{"compound": "diamond (C)", "system": "fluorine on a lattice site (FC), charge-neutral, 1 unpaired spin", "method": "HSE06", "remark": "its small supercell probably lowers the symmetry; from a small supercell, whose images affect the defect strongly", "nearest-neighbor F–C distance [angstrom]": 1.35, "spring constant for stretching between fluorine and the closest carbon atom [eV/Å²]": 26.9, "F–C distance to the 2nd nearest C atom [angstrom]": 1.98, "F–C stretching force constant for the 2nd nearest C atom [eV/Å²]": 6.3, "interatomic distance r(F–C) to the 3rd closest C atom [angstrom]": 1.99, "F–C stretching force constant for the 3rd nearest C atom [eV/Å²]": 8.2}